Compound	Symmetry	Case	Method	Remark	Result
1T-titanium ditelluride	-	neutral H_i defect, calculated in a cell of 27 atoms	rev-vdW-DF2	-	DOS within ~0.4 eV of EF 0.517 states/eV per atom
rhombohedral Zn2MgO3	R3	neutral v_Mg defect (site 2 of 2), calculated in a cell of 24 atoms	DFT (r2SCAN)	-	average outward breathing displacement of the defect's nearest neighbours 0.241 Å; largest host-atom relaxation distance 0.287 Å
rhombohedral InSbSe3	R3m	two-dimensional structure, 1-layer	PET-MAD-S 1.6+D3(BJ) (machine-learned potential)	-	cleaving energy 0.40 J m-2
InAlAsSb	Pmm2	Cd substituting for Al, 12.5% Cd	DFT-PBE	-	lattice parameter a 4.364 Å; b 4.407 Å; unit cell dimension c 6.233 Å; average nearest-neighbor distance at the 4-coordinate dopant site 2.745 Å; atomic volume change ΔΩ/Ω0 1.053 %
orthorhombic Al3Zn2	Immm	-	optB88-vdW	-	DOS within ~0.2 eV of EF 0.345 states/eV per atom
Ni3Sn	P63/mmc	(0001) surface, 4.2 Å film	DFT-PBEsol	-	average nearest-neighbor distance 2.470 Å; extent of the slab's atomic coordinates along the surface normal 2.583 Å; closest atom–atom distance 2.413 Å
monoclinic GeSi3	P21/m	-	DFT-PBE	-	volume per atom 21.2 A^3/atom
monoclinic GeSiO4	C2	(001) face, 6.3 Å slab	DFT-PBEsol	-	average nearest-neighbor distance 1.641 Å; extent of the slab's atomic coordinates along the surface normal 6.079 Å; closest atom–atom distance 1.629 Å
trigonal GaIn2Sc3N6	P3m1	-	PET-OMAD-S (machine-learned potential)	-	G_VRH 44.82 GPa; modulus of elasticity (Hill average) 121.5 GPa; C11 221.1 GPa; C12 121.9 GPa; C13 119.3 GPa; C33 140.2 GPa
cobalt	-	(001) thin film, approx. thickness 10 Å, Ir instead of the outermost Co	rVV10	doubtful	magnetic moment per atom 1.00 μB per atom
geversite (platinum diantimonide)	-	neutral Pt_Sb defect, 24-atom supercell, Sb-rich conditions	DFT-PBEsol	-	ΔEf 3.36 eV
monoclinic Ni3CoHf2Si4	Cm	-	DFT-PBEsol	-	E_form -0.82 eV atom⁻¹